At the r2SCAN level, tetragonal SnNiMg<sub>6</sub> (space group P4<sub>2</sub>cm) shows an orbital-resolved DOS at E<sub>F</sub> for Ni 3d (eV⁻¹ per Ni atom) of 0.25, an orbital-resolved DOS at E<sub>F</sub> for Sn 5s (eV⁻¹ per Sn atom) of 0.040 and an orbital-resolved DOS at E<sub>F</sub> for Sn 5p (eV⁻¹ per Sn atom) of 0.16.
According to r²SCAN+rVV10, La3SbS2 (space group Immm) has an orbital-resolved DOS at E<sub>F</sub> for La 5d (eV⁻¹ per La atom) of 0.67, an orbital-resolved DOS at E<sub>F</sub> for La 4f (eV⁻¹ per La atom) of 0.15, an orbital-resolved DOS at E<sub>F</sub> for Sb 5s (eV⁻¹ per Sb atom) of 0.003, an orbital-resolved DOS at E<sub>F</sub> for Sb 5p (eV⁻¹ per Sb atom) of 0.12 and an orbital-resolved DOS at E<sub>F</sub> for S 3p (eV⁻¹ per S atom) of 0.050.
According to r2SCAN, orthorhombic Ga<sub>8</sub>Ag<sub>2</sub>Cu (space group Immm) has an orbital-resolved DOS at E<sub>F</sub> for Cu 3d (eV⁻¹ per Cu atom) of 0.088, an orbital-resolved DOS at E<sub>F</sub> for Ag 4d (eV⁻¹ per Ag atom) of 0.064, an orbital-resolved DOS at E<sub>F</sub> for Ga 4s (eV⁻¹ per Ga atom) of 0.084 and an orbital-resolved DOS at E<sub>F</sub> for Ga 4p (eV⁻¹ per Ga atom) of 0.27.
At the r2SCAN level, orthorhombic ZnRu<sub>3</sub>Nb<sub>2</sub> (space group Cmmm) shows an orbital-resolved DOS at E<sub>F</sub> for Nb 4d (eV⁻¹ per Nb atom) of 0.28, an orbital-resolved DOS at E<sub>F</sub> for Ru 4d (eV⁻¹ per Ru atom) of 0.18 and an orbital-resolved DOS at E<sub>F</sub> for Zn 3d (eV⁻¹ per Zn atom) of 0.010.
At the r2SCAN level, MgMnIr2 (space group P4/mmm) shows an orbital-resolved DOS at E<sub>F</sub> for Mn 3d (eV⁻¹ per Mn atom) of 0.41 and an orbital-resolved DOS at E<sub>F</sub> for Ir 5d (eV⁻¹ per Ir atom) of 0.47.
According to r²SCAN+rVV10, hexagonal Zr<sub>2</sub>Y<sub>3</sub>Sb<sub>3</sub> (space group P6<sub>3</sub>/mcm) has an orbital-resolved DOS at E<sub>F</sub> for Y 4d (eV⁻¹ per Y atom) of 0.52, an orbital-resolved DOS at E<sub>F</sub> for Zr 4d (eV⁻¹ per Zr atom) of 0.97, an orbital-resolved DOS at E<sub>F</sub> for Sb 5s (eV⁻¹ per Sb atom) of 0.009 and an orbital-resolved DOS at E<sub>F</sub> for Sb 5p (eV⁻¹ per Sb atom) of 0.085.
According to r2SCAN, monoclinic Nb<sub>5</sub>ScC<sub>3</sub> (space group C2/m) has an orbital-resolved DOS at E<sub>F</sub> for Sc 3d (eV⁻¹ per Sc atom) of 0.41, an orbital-resolved DOS at E<sub>F</sub> for Nb 4d (eV⁻¹ per Nb atom) of 0.54 and an orbital-resolved DOS at E<sub>F</sub> for C 2p (eV⁻¹ per C atom) of 0.079.
According to r2SCAN, tetragonal Fe<sub>2</sub>TaHf (space group P4/mmm) has an orbital-resolved DOS at E<sub>F</sub> for Hf 5d (eV⁻¹ per Hf atom) of 0.44, an orbital-resolved DOS at E<sub>F</sub> for Ta 5d (eV⁻¹ per Ta atom) of 0.59 and an orbital-resolved DOS at E<sub>F</sub> for Fe 3d (eV⁻¹ per Fe atom) of 0.47.
According to r2SCAN, tetragonal Ga<sub>2</sub>PtRhLa (space group P4/nmm) has an orbital-resolved DOS at E<sub>F</sub> for La 5d (eV⁻¹ per La atom) of 0.86, an orbital-resolved DOS at E<sub>F</sub> for La 4f (eV⁻¹ per La atom) of 0.11, an orbital-resolved DOS at E<sub>F</sub> for Rh 4d (eV⁻¹ per Rh atom) of 0.58, an orbital-resolved DOS at E<sub>F</sub> for Pt 5d (eV⁻¹ per Pt atom) of 0.61, an orbital-resolved DOS at E<sub>F</sub> for Ga 4s (eV⁻¹ per Ga atom) of 0.061 and an orbital-resolved DOS at E<sub>F</sub> for Ga 4p (eV⁻¹ per Ga atom) of 0.61.
At the r2SCAN level, rhombohedral GaZn<sub>2</sub>MgY<sub>4</sub> (space group R-3m) shows an orbital-resolved DOS at E<sub>F</sub> for Y 4d (eV⁻¹ per Y atom) of 1.24, an orbital-resolved DOS at E<sub>F</sub> for Zn 3d (eV⁻¹ per Zn atom) of 0.017, an orbital-resolved DOS at E<sub>F</sub> for Ga 4s (eV⁻¹ per Ga atom) of 0.017 and an orbital-resolved DOS at E<sub>F</sub> for Ga 4p (eV⁻¹ per Ga atom) of 0.36.
According to r2SCAN, Ta3V8Al (space group R3m) has an orbital-resolved DOS at E<sub>F</sub> for Ta 5d (eV⁻¹ per Ta atom) of 0.76, an orbital-resolved DOS at E<sub>F</sub> for V 3d (eV⁻¹ per V atom) of 1.06 and an orbital-resolved DOS at E<sub>F</sub> for Al 3p (eV⁻¹ per Al atom) of 0.11.
At the r2SCAN level, monoclinic Sn<sub>4</sub>Au<sub>3</sub> (space group C2/m) shows an orbital-resolved DOS at E<sub>F</sub> for Au 5d (eV⁻¹ per Au atom) of 0.091, an orbital-resolved DOS at E<sub>F</sub> for Sn 5s (eV⁻¹ per Sn atom) of 0.087 and an orbital-resolved DOS at E<sub>F</sub> for Sn 5p (eV⁻¹ per Sn atom) of 0.38.